compound  system  method  remark  result
clean TiN(100) surface  surface Ti atom (bonded to 5 N, and to F of the adsorbate; level with the adsorbate-free surface's top heavy atom; one of 4 alike) beside intact adsorbed MoF6, areal coverage of 0.86 per square nanometer  RPBE ΔSCF on r2SCAN+rVV10 geometries  its lab check passed, but had no case like this  XPS chemical shift of Ti 2p3/2 from the substrate component 0.20 eV
clean C54-TiSi2(001)  surface Ti atom (bonded to 8 Si, and to O of the adsorbate; level with the adsorbate-free surface's top heavy atom) beside intact adsorbed iPrOH, areal coverage of 0.64 per square nanometer  r2SCAN ΔSCF on r2SCAN+rVV10 geometries  its lab check passed, but had no case like this; the thin slab distorts; the surface is metastable, as it has a lower form  XPS chemical shift of Ti 2p3/2 from the substrate component 0.72 eV; initial-state contribution to the Ti 2p3/2 core-level shift relative to the substrate peak 1.07 eV; Ti 2p3/2 core-level shift from the substrate line (final-state part only) -0.35 eV